Computed values

Sn grain boundary diffusion along the Σ9 (221)[1-10] symmetric tilt boundary in fcc Rh by DFT-PBEsol (remark: the same calculation in r2SCAN missed its lab check) -> E<sub>a</sub> along [1-10], with any defect formation energy included 2.18 eV, E<sub>a</sub> along [11-4], with any defect formation energy included 2.52 eV, activation energy difference relative to bulk diffusion, along the easiest direction -1.57 eV, Q<sub>gb</sub>,min − Q<sub>bulk</sub> + E<sub>seg</sub> -1.86 eV